Computed values

According to r2SCAN ΔSCF, an O atom (neighbours Zn at 1.95 Å (which has 4 O), Ga at 1.97 Å (4 O), Zn at 2.02 Å (4 O), Zn at 2.18 Å (5 O)) in a-InGaZnO4 obtained at a quenching rate of 3 K ps⁻¹ (defect-free, quenched sample 2) (remark: not checked against measurements; a learned potential made the glass) has a XPS chemical shift ΔEb of the O 1s level relative to its mean in the defect-free film of 0.31 eV.